Calculations on Sr2CaLaIr (P4/mmm, #123) with BLYP yield a theoretical band gap of 0.00 eV.
With RPA@r2SCAN, we obtain for Ta2V3Mn (R-3m, #166) a heat of formation of -0.25 eV atom⁻¹.
With rSCAN, we obtain for Ti4AlC2S (P-6m2) an average volume per atom of 13.2 A^3/atom.
With DFT (r2SCAN), we obtain for WAl2 (Cmcm, #63) a crystallographic density Dx of 8.775 g/cm3, a mean nearest-neighbour (NN) spacing of 2.618 Å, a lattice constant a of 3.709 Å, a unit-cell edge length b of 13.19 Å, a unit-cell parameter c of 3.679 Å and a ⟨dNN⟩ (W site, 12-fold coordination) of 2.793 Å.
With PBEsol+D3(BJ), we obtain for CdZn5S4Se2 (P3m1, #156) a theoretical minimum vertical band gap of 0.700 eV.
With hybrid DFT (HSE06), we obtain for Cd3S2Se (Imm2, #44) an average volume per atom of 26.6 A^3/atom.
With rev-vdW-DF2, we obtain for BaRuIrAs2 (I-4m2) an average volume per atom of 21.4 A^3/atom.
Calculations on Y2PdAg (P4/mmm) with DFT (r2SCAN) (remark: doubtful) yield an average Fermi velocity of 5.200 10⁵ m/s.
With DFT-PBEsol, we obtain for anatase TiO2 (I41/amd, #141) (uniaxial [001] strain of -0.8%) a theoretical minimum vertical band gap of 2.428 eV. In the lab, unstrained TiO2 (anatase, I41/amd) shows a smallest direct gap of 3.5 eV.
With evGW0@r2SCAN, we obtain for Sr2Ca2Bi2S (I4/mmm, #139) a theoretical minimum vertical band gap of 1.459 eV.
With PET-OMat-S+D3(BJ) (machine-learned potential), we obtain for trirutile-type MgTa2O6 (+3% (001) biaxial strain) a strain-induced change in total energy of 20.66 meV/atom and a mean in-plane stress σ∥ (positive = tensile) of 9.185 GPa.
Calculations on MgHgS2 (P-4m2, #115) (uniaxial [100] strain of -2%) with WC yield a strain-induced change in total energy of 1.495 meV/atom and a uniaxial stress (tension positive) of -0.951 GPa.